## H-covered GaP(001), 2×2 reconstructed, neutral B atom on Ga's site, one H atom per surface dimer, 1.18 nm² supercell
r2SCAN+rVV10 results
remark: this method missed its lab check
segregation energy from the tenth atomic layer to the second atomic layer (negative if favourable): -0.12 eV
segregation energy from the tenth atomic layer to the fourth atomic layer (negative if favourable): -0.47 eV
segregation energy from the tenth atomic layer to the sixth atomic layer (negative if favourable): -0.01 eV
segregation energy from the tenth atomic layer to the eighth atomic layer (negative if favourable): -0.12 eV